DFT results

[PBEsol] Ta₂CrS₅Se (Cm, #8), 2D sheet, thickness of 2 layers: net magnetic moment μ = 0.2 μB/atom
[SOGGA] TaCo₂ (Fd3̄m, #227), Re substituting for Co, substituted fraction x = 1/16: average DOS within approximately ±0.4 eV of the Fermi level = 1.355 states/eV per atom, spin polarization near E_F = -7.20 %, maximum local spin moment = 0.337 Bohr magnetons
[r²SCAN] Y₃Ir₇B₂ (C2/m, #12), neutral Y vacancy defect (20-fold site), calculated in a cell of 36 atoms: average outward displacement of the defect's nearest neighbors = -0.037 Å, maximum host-atom displacement = 0.447 Å
[PBEsol] NaBe₄As₃ (R3̄m, #166), neutral As vacancy defect (4-fold site), calculated in a cell of 32 atoms: theoretical largest energy gap near the Fermi level = 0.315 eV, theoretical gap between the highest occupied and lowest unoccupied levels = 0.000 eV
[SOGGA] CsNa₂F₃ (Immm, #71) (remark: doubtful): direction-averaged hole mass m_h (harmonic mean) = 2.517 mₑ
[optPBE-vdW] LaCu₂SnSb, (110)-oriented film, thickness ≈ 9 Å, indexed as {100} in the underlying tetragonal cell, Au substituted for the outermost Cu: workfunction = 4.1 eV
[MS1] Sr₃Ga₂O₆ (I4/mmm, #139), (101)-oriented surface, 7.6 Å thick layer (remark: doubtful: it includes the strain energy of another functional's geometry): specific surface energy = 0.8 J m-2
[LDA] MnFe₂Ni₂ (R3̄m, #166), (0001)-oriented surface, 8.0 Å thick layer: theoretical energy gap = 0.0 eV